Calculated properties

Hg5ZnSe5Te (P3) / r2SCAN50 / calculated smallest direct gap 2.410 eV
Zn4CdS2Se3 (R3m) / DFT-HSE06 / calculated smallest direct gap 2.356 eV
Sr-Rh-Zn compound Sr2RhZn (P2_1/m) / DFT-PBEsol / volume 27 Å³ per atom
Hg2Mg2S3Se (R3m) / DFT-HSE06 / calculated band gap 1.4 eV